{"formula": "ScPtZn", "sg": "Cmcm, #63", "xc": "DFT-PBEsol", "formation enthalpy [eV atom⁻¹]": -0.93}
{"formula": "In2Al4P5As", "sg": "P3m1", "case": "on the lattice of In2Al4P5Sb", "xc": "DFT (r2SCAN)", "avg. NN distance r_NN [Å]": 2.441, "mean bond length between the As site and its 4 nearest neighbours [Å]": 2.533}
{"formula": "SrAg₂GeS₄", "sg": "I222, #23", "xc": "DFT (LDA)", "remark": "without LO-TO splitting", "highest optical phonon frequency at Γ [cm-1]": 394}
{"formula": "Cu₃AsS₄", "sg": "Pmn2₁, #31", "xc": "rev-vdW-DF2", "N(E) within ~0.4 eV of E_F [states/eV per atom]": 0.197}
{"formula": "Li5H4F", "sg": "R-3m", "xc": "DFT-PBEsol", "remark": "without LO-TO splitting", "highest optical phonon frequency at Γ [cm-1]": 1107}
{"formula": "CaMgO₂", "sg": "P4/nmm, #129", "xc": "DFT (r2SCAN)", "formation enthalpy [eV atom⁻¹]": -2.85}
{"formula": "Sr3AlPO3", "sg": "P63/mmc", "xc": "mTASK", "computed bandgap [eV]": 3.03}
{"formula": "MgCdZn₂O₄", "sg": "P4̄2m, #111", "xc": "DFT (r2SCAN)", "lowest zone-centre optic mode frequency (negative when imaginary) [cm-1]": 105.2, "direction-averaged lattice contribution to the thermal conductivity at room temperature [W m⁻¹ K⁻¹]": 15.93, "lattice thermal conductivity perpendicular to the c axis at room temperature [W m⁻¹ K⁻¹]": 16.46, "lattice contribution to the c-axis thermal conductivity at room temperature [W m⁻¹ K⁻¹]": 14.88, "mean κ_lat of the monoisotopic crystal at room temperature [W m⁻¹ K⁻¹]": 16.88}
{"formula": "HfCo3B", "sg": "Pm-3m", "xc": "MACE-MPA-0 (machine-learned potential)", "formation enthalpy [eV atom⁻¹]": -0.43}
{"formula": "ZnCo₂Ga", "sg": "Fm3̄m, #225", "xc": "N12", "cell volume per atom [Å^3/atom]": 11.4}
{"formula": "LaCu3B", "sg": "Pm-3m", "xc": "DFT-PBEsol", "computed bandgap [eV]": 0.00}
{"formula": "WB", "sg": "P2₁/m, #11", "xc": "WC", "N(E) within ~0.4 eV of E_F [states/eV per atom]": 0.391}
{"formula": "CrMoNi₁₀", "sg": "I4/mmm, #139", "xc": "PET-OMat-S (machine-learned potential)", "formation enthalpy [eV atom⁻¹]": 0.01}
{"formula": "Cd₃Se₂Te", "sg": "P3m1, #156", "case": "under biaxial strain of +1.5% in the (0001) plane", "xc": "WC", "computed minimum vertical band gap [eV]": 0.196}
{"formula": "CdZn₃S₃Te", "sg": "P3m1, #156", "case": "uniaxial [11̄00] strain of +1.5%, laterally clamped", "xc": "DFT (r2SCAN)", "remark": "without LO-TO splitting", "highest optical phonon frequency at Γ [cm-1]": 328}
{"formula": "BTe", "sg": "P3̄m1, #164", "xc": "r²SCAN+D3(BJ)", "crystallographic density D_x [g/cm³]": 5.460, "avg. NN distance r_NN [Å]": 1.988, "unit-cell parameter a [Å]": 3.568, "mean bond length between the Te site and its 3 nearest neighbours [Å]": 2.300}